DFT results

Compound	Symmetry	Theory	Result
Ru-Ir compound RuIr2	I4/mmm	PET-MAD-S 1.6 (machine-learned potential)	cell volume per atom 14.0 Å^3/atom
NbPt3S6Se2	P3m1	LDA	density of electronic states g(E) within roughly 0.4 eV on either side of the Fermi level 0.237 states/eV per atom